First-principles data

## rearranged form of amorphous HfO2 with F, then modified (added HF: 5.0 per nm²), recoil ejection of HF from the surface, kick along the outward normal to the group HF as a whole, which has 1 F-Hf bond to the surface and whose F lies 2.49 Å below the highest atom, 1.19 nm² cell at 0 K, one trajectory after a recoil of 1.587 eV
r2SCAN molecular dynamics results
remark: may be off, as the trajectory didn't conserve energy well; a learned potential made the glass
greatest force pulling the HF back: 0.74 eV/Å
rise of the HF at the greatest force: 0.390 Å
angle of its flight from the normal (as the HF comes clear): 48 degrees
kinetic energy of its lateral motion (as the HF comes clear): 0.27 eV
kinetic energy of its rotation and vibration (as the HF comes clear): 0.01 eV
kinetic energy of the slab (as the HF comes clear): 0.11 eV